Fe7Ni (C2/m), +2% biaxial strain in the (001) plane | LDA | a-axis length: 9.294 Å | cell length b: 7.954 Å | length of lattice vector c: 2.354 Å | ρ: 8.731 g cm⁻³ | mean nearest-neighbour distance: 2.354 Å | minimum first-shell coordination distance d_min of Ni: 2.354 Å
tetragonal Co6 Ni1 Pt1 (P4/mmm) | PBEsol | a-axis length: 3.545 Å | length of lattice vector c: 7.021 Å | ρ: 11.43 g cm⁻³ | mean nearest-neighbour distance: 2.456 Å
cubic Cs2 I6 Li1 Sb1 (Fm-3m) | PBEsol | a-axis length: 11.79 Å | ρ: 4.688 g cm⁻³ | mean nearest-neighbour distance: 3.169 Å | minimum first-shell coordination distance d_min of Li: 2.911 Å | d_max from Li to its first coordination shell: 2.911 Å
rhombohedral N3 Ta1 W2 (R32), +3% biaxial strain in the (0001) plane | r²SCAN | a-axis length: 5.158 Å | length of lattice vector c: 8.478 Å | ρ: 15.06 g cm⁻³ | mean nearest-neighbour distance: 2.222 Å | minimum first-shell coordination distance d_min of N: 2.221 Å | d_max from N to its first coordination shell: 2.231 Å
SrIn2S4 (Cccm) | PBE | a-axis length: 6.605 Å | cell length b: 10.60 Å | length of lattice vector c: 10.71 Å | ρ: 3.945 g cm⁻³ | mean nearest-neighbour distance: 2.569 Å | minimum first-shell coordination distance d_min of S: 2.458 Å
Gd4Rh9Si5 (R-3m) | PBE+U | a-axis length: 5.559 Å | length of lattice vector c: 33.84 Å
orthorhombic Ca2 F6 Mg2 O1 (Pmmn), +1% biaxial strain in the (001) plane | PBEsol | a-axis length: 7.090 Å | cell length b: 7.515 Å | length of lattice vector c: 5.162 Å | ρ: 3.125 g cm⁻³ | mean nearest-neighbour distance: 2.085 Å | minimum first-shell coordination distance d_min of O: 2.007 Å
NaNF6 (Fm-3m) | PBEsol (remark: doubtful) | a-axis length: 7.729 Å
monoclinic Co2 In1 Sb1 (P2_1), -1.5% uniaxial strain along [001] | r²SCAN | a-axis length: 4.989 Å | cell length b: 4.974 Å | length of lattice vector c: 4.942 Å | ρ: 9.614 g cm⁻³ | mean nearest-neighbour distance: 2.528 Å | minimum first-shell coordination distance d_min of Co: 2.500 Å
monoclinic Hf1 Si8 Ta1 Ti1 V1 (Cm), -1% uniaxial strain along [010] | PBEsol | a-axis length: 15.38 Å | cell length b: 3.510 Å | length of lattice vector c: 7.177 Å | ρ: 6.613 g cm⁻³ | mean nearest-neighbour distance: 2.484 Å | minimum first-shell coordination distance d_min of Si: 2.345 Å
monoclinic Ir1 Ni1 Pt2 Si4 (Pm) | LDA | a-axis length: 5.348 Å | cell length b: 3.485 Å | length of lattice vector c: 5.885 Å | ρ: 11.41 g cm⁻³ | mean nearest-neighbour distance: 2.359 Å | β (conventional cell): 90.03 deg
hexagonal Cr1 Cu1 Ge1 O4 (P6_222) | PBE+U | a-axis length: 5.566 Å | length of lattice vector c: 13.20 Å